DFT results

Formula, Symmetry, System, Theory, Calculated bandgap [eV]
(100)-oriented AuNiBaP surface, "P4/nmm, No. 129", 3.9 Å film, HSE06 hybrid DFT, 0.6